Calculated properties

Formula	Space group	System	Theory	Remark	Result
V_N near the interface of coherently strained Al0.5Ga0.5N on GaN(0001)	-	in Al0.5Ga0.5N, 4.1 Å from interface 2 (GaN (000-1), N face, against Al0.5Ga0.5N), 2 Al + 2 Ga first neighbours	HSE06	one site in one model; a metastable level; this method missed its lab check	defect transition level above the valence band of GaN for charge +3 → +2, without lattice relaxation after the transition 1.50 eV; E_rel (q: +3 → +2, after the vertical transition) 1.08 eV; ΔQ (+3/+2) 3.7 amu^½ Å
β-Si3N4(0001) covered with NH2 (6.0 nm⁻²) and NH (6.0 nm⁻²)	-	band of the wag of NH2 bonded to Hf and Si (the 3rd highest in wavenumber of 4 such; one mode per cell) at the reacting site after the step N-H* + HfI4 → N-HfI3* + HI, A_cell = 1.5 nm²	PBEsol	such values missed their lab check in r2SCAN+rVV10; the product may have lower forms	harmonic frequency 885 1/cm
Al-site Zr near the a-ZrO2/a-Al2O3 interface	-	2.0 Å into the amorphous Al2O3 from interface 1, at a site bonded to 5 O, Fermi level at the VBM of amorphous ZrO2, against hcp Zr and fcc Al	HSE06	one site in one model; a hybrid's energy for a metal is a doubtful reference; not checked against measurements	E_f (q = +1) -4.26 eV
gaseous PdF(acac)⁺	-	doublet, cation of: (acetylacetonato)fluoropalladium	ωB97X-D3(BJ)	-	Pd–F interatomic distance 1.835 Å; shortest distance from the central palladium atom to a ligand oxygen atom 2.007 Å; longest centre–ligand distance r_max(Pd–O) 2.021 Å; minimum bond angle θ(F–Pd–O) 92 °; maximum F–Pd–O valence angle 176 °; θ_O-Pd-O 92 °
hydroxylated α-Al2O3(0001), with 15.3 bridging OH per nm²	-	reaction O-AlEt2* + H2O2 → O-AlEt(OEt)* + H2O (oxidant's insertion; following O-H* + AlEt3 → O-AlEt2* + C2H6; the grafted Al is bonded to one O and one OH of the surface), 1.37 nm² cell	r²SCAN+rVV10	-	net charge of the reacting Al atom from Bader analysis of the transition state 2.51 e; net charge of the reacting C atom from Bader analysis of the transition state -0.47 e; net charge of the reacting H atom from Bader analysis of the transition state 0.61 e
Sr+Si co-substituted rocksalt GaN (cation-site fractions: 4.17% Sr, 4.17% Si)	-	unstressed, disorder represented by a single Ga44Sr2Si2N48 quasirandom cell	r²SCAN+rVV10	-	mean net Bader charge of Ga 1.73 e; mean net Bader charge of Si 3.09 e; mean net Bader charge of Sr 1.42 e; mean net Bader charge of N -1.77 e
tungsten substituting for Si at the Σ5 (310)[001] symmetric tilt grain boundary in fluorite CoSi2	-	segregant areal density 1.12 nm^-2	LAK + Landauer transport	the same calculation in r2SCAN missed its lab check on pure metals' clean boundaries; a lower structure may exist; may not be converged	solute contribution to the specific grain boundary resistance 0.070 fΩ m²; specific resistance (resistance × area) 2.54 fΩ m²; R̄ 66.6 %; area-normalized Landauer conductance 0.2624 ×10¹⁵ S/m²
OH-terminated α-cristobalite SiO2(101) with 4.9 OH nm⁻² as single silanols	-	reaction Zr-O-H* + Sn(NMe2)4 → Zr-O-Sn(NMe2)3* + HNMe2 (next cycle's ligand exchange; following O-H* + ZrCl4 → O-ZrCl3* + HCl and then O-ZrCl3* + H2O → O-ZrCl2(OH)* + HCl and then O-ZrCl2(OH)* + H2O → O-ZrCl(OH)2* + HCl and then O-ZrCl(OH)2* + H2O → O-Zr(OH)3* + HCl; the grafted Zr is bonded to one O and one OH of the surface), lateral cell size 1.63 nm²	RPBE//r²SCAN+rVV10	r2SCAN+rVV10 missed its lab check on barriers; a barrierless path may exist	ΔE‡ relative to the adsorbed reactants 0.05 eV; E(TS) − E(separated reactants) 0.12 eV; reverse barrier from the adsorbed products 0.37 eV; overall energy barrier including desorption (largest rise from any state to a subsequent one) 0.26 eV
bare (111)-oriented Ir	-	band of the symmetric C-H stretch of CH2 bonded to C and Zn (one mode per cell) at the reacting site after the step ZnEt2 → ZnEt* + Et*, A_cell = 1.0 nm²	PBEsol	such values missed their lab check in r2SCAN+rVV10; the product may have lower forms	harmonic frequency 2953 1/cm
Be+Si co-substituted rocksalt GaN (cation-site fractions: 8.33% Be, 8.33% Si)	-	unstressed, disorder represented by a single Ga40Be4Si4N48 quasirandom cell	LDA	not checked against measurements	a-axis lattice constant 4.151 Å
surface reaction CH3NC(CH3)O_ads → CH3C(O)NCH2_ads + H_ads on single-crystal Cu(111)	-	-	harmonic transition-state theory on optB88-vdW//rev-vdW-DF2	the same calculation in rev-vdW-DF2 missed its lab check on barriers	log10 of the forward rate constant in s⁻¹ at 200 °C -1.7; log10 of the forward rate constant in s⁻¹ at 300 °C 0.8; log10 of the forward rate constant in s⁻¹ at 400 °C 2.5; log10(k_rev/s⁻¹) at 300 °C, per site at unit coverages 7.8
bare monoclinic HfO2(-111)	-	reaction H2O → OH* + H* (dissociative adsorption), 1.31 nm² cell	r²SCAN+rVV10	this method missed its lab check on barriers; a lower path may exist	ΔE‡ relative to the adsorbed reactants 0.30 eV; E(TS) − E(separated reactants) -1.19 eV; reverse barrier 0.25 eV
hydroxylated anatase TiO2 (001) facet with 4.7 singly coordinated OH groups per nm²	-	surface O atom (bonded to 2 Ti; 1.5 Å below the adsorbate-free surface's top heavy atom) beside intact adsorbed TiCl4, 0.78 nm⁻² coverage	HSE06 ΔSCF on r²SCAN+rVV10 geometries	its lab check passed, but had no case like this; the real surface's full reconstruction is left out; a bond of the surface opens	O 1s BE (vs. E_vac of the adsorbate-free surface, one-point calibration to experiment) 535.42 eV; XPS chemical shift of O 1s from the substrate component -0.34 eV
Cl grain boundary diffusion along the Σ9 (221)[1-10] symmetric tilt boundary in fcc Rh	-	-	r²SCAN	this method missed its lab check	diffusion barrier of the Cl_RhV_Rh pair along [1-10] 1.45 eV; diffusion barrier of the Cl_RhV_Rh pair along [11-4] 1.45 eV; migration energy of the Cl interstitial or interstitialcy along [1-10] 0.59 eV; migration energy of the Cl interstitial or interstitialcy along [11-4] 2.33 eV
B_1 on Ta(110)	-	-	RPBE	the same calculation in r2SCAN+rVV10 missed its lab check on barriers	adatom migration barrier for hopping in the most favorable direction 1.071 eV
N_O in the vicinity of the SiO2/Si3N4 heterointerface	-	z = 0.3 Å into a-SiO2 (z = 0 at interface 2), bonding neighbors: 2 Si	r²SCAN	one site in one model; shallow levels aren't counted	only stable charge state within the gap of amorphous Si3N4 -1 e
ZrSiO4	I41/amd	F_O-H_i complex, charge +1, spin 1/2, about C1 symmetry, nucleus: O with 1 Si at 1.61 Å and 2 Zr at 2.21 to 2.23 Å, 2.21 Å from the atom with the most spin	DD-PBE0 on HSE06 geometries	this charge is never the stable one; the sign means little, as η is near 1	nuclear quadrupole coupling constant of ¹⁷O -2.67 MHz
splitting of surface-bound SiH3N(CH3)2 into adsorbed SiH2N(CH3)2 and one hydrogen adatom on the silicon-terminated (10-12) face of TaSi2 precovered with 15.7 fluorine atoms per square nanometer	-	lateral cell area: 1.53 nm²	optB88-vdW//rev-vdW-DF2	the same calculation in rev-vdW-DF2 missed its lab check on clean surfaces' barriers; the surface itself rearranges; the layer rearranges into a lower form than its reference; it may split as it lands; the layer has a lower arrangement that the search missed; the barrier may be too high, as the path starts above the reactants' lowest state; counts from the reactant's rearranged layer; the top may be too high, as its layer is in a higher form than the reactant's; the search may have missed a lower arrangement of the layer; may include a further rebuilding of the surface	reaction barrier measured from the adsorbed reactant 0.99 eV
wurtzite GaN	P63mc	Nb on Ga's site, in its lowest form at each charge	HSE06	not checked against measurements	CTL (+2/+1) referenced to the valence band edge, cell volume changed hydrostatically by -1.5% 2.342 eV; CTL (+2/+1) referenced to the valence band edge, cell volume changed hydrostatically by +1.5% 2.359 eV; defect level E(+2/+1) − Ev, (001) biaxial strain of -2% 2.288 eV; defect level E(+2/+1) − Ev, (001) biaxial strain of +2% 2.271 eV; (+2/+1) charge transition level above the VBM at -1% strain under uniaxial stress along [100], most favorable defect orientation 2.287 eV; (+2/+1) charge transition level above the VBM at +1% strain under uniaxial stress along [100], most favorable defect orientation 2.308 eV
diamond cubic Si	Fd-3m	Sb on Si's site next to interstitial C, in its lowest form at each charge	HSE06	-	lowest principal value of the force dipole tensor at defect charge q = 0 (positive when it dilates the crystal) 2.3 eV; middle principal value of the elastic dipole tensor Pij at q = 0 (positive = expands the crystal) 9.6 eV; maximum eigenvalue of the elastic dipole tensor Pij for q = 0 (positive = expansive) 22.0 eV
amorphous indium zinc oxide with an atomic In:Zn ratio of 1:3	-	Zn atom (bonded to 4 O; 3.87 Å from the defect) at interstitial H (charge +1; as a hydroxyl; nearest metals Zn at 2.4 Å, Zn at 2.5 Å, Zn at 2.7 Å, In at 2.8 Å and Zn at 3.0 Å)	HSE06 on r²SCAN geometries	such values missed their lab check; a learned potential made the glass; the sign means little, as η is near 1	C_Q(⁶⁷Zn) -15.9 MHz
Si–Si bond oxidation in SiH2(SiH3)-SiH3 (Si cluster model) by aqueous HO2⁻	-	2 additional explicit water molecules, 1 M etchant, stepwise oxidation	DLPNO-CCSD(T)/CBS//B3LYP-D4 plus ωB97M-V/SMD solvation	this method missed its lab check	Gibbs free energy of the reactant complex relative to the separated reactants at 25 °C 33.5 kJ mol⁻¹; free energy ΔG_int at 25 °C of the reaction intermediate prior to bond scission relative to the free reactants 29.4 kJ mol⁻¹; Gibbs energy at 25 °C of the second activated complex (formation of Si–O, scission of Si–Si and O–O, transfer of hydrogen) taking the separated reactants as zero 49.3 kJ mol⁻¹; G_rel of the product complex (25 °C, reference: infinitely separated reactants) -498.3 kJ mol⁻¹
dimerized Ge(100)-(2×1) with one SH at the same end of every dimer in the row and one H at the opposite end	-	etch step (*Ge)2(*GeH)Ge(SH) + HCl(g) → (*Ge)2(*GeH)GeCl + H2S(g) (HCl replacing SH), Ge centre, initial d(Ge–S) = 2.27 Å, d(Ge–Ge) = 2.45, 2.46, 2.51 Å, breaking the bond initially 2.27 Å long, 1.28 nm² cell	transition-state theory on r²SCAN+rVV10	this method missed its lab check on barriers	log10 of the rate of passage through the TS in s⁻¹ per free site from the gas-phase reactant at 1 Torr and 25 °C -5.5; log10 of the rate of passage through the TS in s⁻¹ per free site from the gas-phase reactant at 1 Torr and 250 °C -2.1; log10 of the rate of passage through the TS in s⁻¹ per free site from the gas-phase reactant at 1 Torr and 600 °C -0.3; log10(k/s⁻¹) for barrier crossing from the adsorbed state at 25 °C -1.7; log10(k/s⁻¹) for barrier crossing from the adsorbed state at 250 °C 4.3; log10(k/s⁻¹) for barrier crossing from the adsorbed state at 600 °C 7.4
the reaction CH2C* → CHC* + H* on Si/Ti-terminated Ti5Si3(0001)	-	-	harmonic transition-state theory on optB88-vdW//rev-vdW-DF2	the same calculation in rev-vdW-DF2 missed its lab check on barriers; the program warned about an electronic state; an adsorbed atom has sunk below the surface	log10 of the forward rate constant in s⁻¹ at 200 °C 8.5; log10 of the forward rate constant in s⁻¹ at 300 °C 9.3; log10 of the forward rate constant in s⁻¹ at 400 °C 9.9